1. arsenic-vacancy–hydrogen complex near the interface of Al<sub>2</sub>O<sub>3</sub>-capped cation-terminated In<sub>0.5</sub>Ga<sub>0.5</sub>As(001), 2.0 Å below interface 1 on the In<sub>0.5</sub>Ga<sub>0.5</sub>As side, top Al<sub>2</sub>O<sub>3</sub>/cation-terminated In<sub>0.5</sub>Ga<sub>0.5</sub>As(001) interface: r2SCAN (remark: one site in one model; this method missed its lab check) In-H bond length (charge state 0) 1.774 Å, harmonic In-H stretch wavenumber (charge state 0) 1512 cm-1, anharmonic In-H stretch wavenumber (charge state 0) 1449 cm-1, harmonic In-D stretch wavenumber (charge state 0) 1074 cm-1, anharmonic In-D stretch wavenumber (charge state 0) 1040 cm-1